With DFT-r2SCAN, we obtain for orthorhombic Ru2RhGa3 (Cmmm, No. 65) a shear modulus of 104 GPa, a Young's modulus of 271 GPa, a Poisson ratio of 0.30, a density of 10.6 g/cm³, a hydrostatic bulk modulus of 222 GPa and a universal anisotropy index of 0.02.

Calculations on Li4SnIrO6 (C2) with DFT-r2SCAN yield a computed band gap of 0.35 eV.

With DFT-HSE06, we obtain for cubic Sr2MnCrO6 (Fm-3m, No. 225) a sizes of the largest moments within atomic spheres (Mn) of 2.53 μB and a sizes of the largest moments within atomic spheres (Cr) of 1.68 μB.

With r²SCAN+U shifted to the HSE06 gap, we obtain for monoclinic K3Sc2MoO6 (C2/m, No. 12) a refractive index at long wavelengths of 1.99, an electronic permittivity of 3.95, a refractive index at 589 nm of 2.04, a birefringence at long wavelengths of 0.102, a birefringence at 589 nm of 0.118 and a Abbe number of 23.